According to r²SCAN+rVV10 shifted to the HSE06 gap, Rb3NpPu2S6 (C2/m) has a refractive index approximately perpendicular to (001) at a wavelength of 589 nm of 2.21, a refractive index at 589 nm in a direction 37° from the b axis of 3.12 and a RI at 589 nm (vibration direction 37° from a) of 3.55. At the r²SCAN+rVV10 shifted to the HSE06 gap level, H2TeO4 (metatelluric acid) (P2_1/c) shows a RI at 589 nm (vibration direction 52° from a) of 1.84, an index of refraction for b-polarized light (589 nm) of 1.86 and a n (λ = 589 nm, E at 25° to c) of 1.91.